First-principles data

| Compound | Symmetry | System | Method | Result |
|---|---|---|---|---|
| Cs2HgMnCl6 | Fm-3m | - | HSE | theoretical least direct gap 1.70 eV; theoretical band gap with spin-orbit coupling 1.69 eV |
| AgInHfS3 | Cmcm | - | r²SCAN | field gradient Vzz (Hf) 16.1 ×10²¹ V/m²; field gradient's asymmetry (Hf) 0.07; quadrupole coupling size (Hf) 1316 MHz; highest NQR line (Hf) 282 MHz |
| Ba4 P4 Sn1 | P4₂/nmc | - | r2SCAN+rVV10 | mean Bader charge (Ba) 1.35 e; mean Bader charge (Sn) 0.78 e; mean Bader charge (P) -1.54 e |
| Eu1 La2 Si2 | P4/mbm | - | r²SCAN | mean Bader basin volume (La) 26.9 Å³; mean Bader basin volume (Eu) 26.2 Å³; mean Bader basin volume (Si) 30.6 Å³ |
| As2 Mg1 | I4₁22 | - | r²SCAN | shear modulus 20.4 GPa; Young's modulus 52.8 GPa; Poisson ratio 0.29; density 3.98 g/cm³; hydrostatic bulk modulus 42.0 GPa; universal anisotropy index 2.1 |
| Se2 Ta3 Te4 | C2/m | - | r2SCAN+rVV10 | colour CIELAB (L*) 69; colour CIELAB (a*) -2; colour CIELAB (b*) 6; colour CIELAB (C*) 6 |
| Cu4 S3 Se1 | Pmn2₁ | - | r²SCAN | states at the Fermi level 0.75 per eV per atom |
| Ba1 Mn1 S5 Y2 | I4/mcm | - | r²SCAN | Neel temperature 78 K; mean field temperature 108 K; Curie Weiss temperature -108 K; magnon bandwidth 11 meV; fastest magnon speed 8.7 km/s; slowest magnon speed 4.9 km/s |
| Ca6 S4 Te1 | Cmcm | - | r2SCAN+rVV10 | formation energy -2.1 eV per atom |
| Ag1 Na1 Se3 Sn1 | P2₁/m | 119Sn Mössbauer spectroscopy | r2SCAN+rVV10 | isomer shift against CaSnO3 or SnO2 (Sn) 1.57 mm/s; quadrupole splitting (Sn) 0.62 mm/s; field gradient Vzz (Sn) -7.13 ×10²¹ V/m²; field gradient's asymmetry (Sn) 0.51 |
| Rb3BiPu3Se8 | C2/m | - | r2SCAN+rVV10 | electrons per atom (filled shells, Rb 4p) 6.0; band centre from the Fermi level (filled shells, Rb 4p) -11.41 eV; electrons per atom (filled shells, Bi 6s) 2.0; band centre from the Fermi level (filled shells, Bi 6s) -10.49 eV; electrons per atom (filled shells, Bi 6p) 2.2; electrons per atom (filled shells, Pu 6d) 2.1 |
| Ga2 Mg1 S6 Te1 | C2/c | - | r²SCAN | gap slope with pressure 22.3 meV/GPa; theoretical gap slope with log volume -1.13 eV; theoretical least direct gap slope with log volume -0.97 eV; hydrostatic bulk modulus 50.6 GPa |
| Ge4 Nb1 V1 | C2/m | - | r²SCAN | mean Bader charge (Nb) 0.95 e; mean Bader charge (V) 0.94 e; mean Bader charge (Ge) -0.47 e |
| ScIr6Ga5 | Immm | - | r²SCAN | interband ε2 (3 eV) 15; interband ε2 (5 eV) 10 |
| F6 Ir1 Ni1 | P-31c | - | r2SCAN+U | net magnetic moment 0.4 μB per atom |
| Au6 Ca1 Pd6 | Immm | - | r²SCAN | states at Fermi level with spin-orbit coupling 0.48 per eV per atom |